crystal & symmetry & functional & result \\
\hline
Zr3Al & Pm-3m & RPBE & μ_spin(Zr) 0.00 μB \\
CsCl-type ZrCo & - & BLYP & μ_spin(Zr) 0.05 μB; μ_spin(Co) 1.06 μB \\
C15b ZrNi5 & - & PBE+D3 & μ_spin(Zr) 0.01 μB; μ_spin(Ni) 0.24 μB \\
cubic Laves phase ZrCo2 & - & revPBE+D3 & μ_spin(Zr) 0.00 μB; μ_spin(Co) 0.00 μB \\
ZrAu2 & No. 139 & rVV10 & μ_spin(Zr) 0.11 μB \\
Zr2Co & No. 140 & HSEsol & μ_spin(Zr) 0.00 μB; μ_spin(Co) 1.54 μB \\